Calculated properties

r2SCAN run on Hf4InSn (#65) finished: interband ε2 at 3 eV = 21, interband ε2 at 5 eV = 12
r²SCAN+rVV10 shifted to the HSE06 gap run on Rb3NaSe2 (#72) finished: real part of the refractive index for E ∥ a at 589 nm = 2.02, index of refraction for b-polarized light (589 nm) = 2.01, real part of the refractive index for E ∥ c at 589 nm = 1.98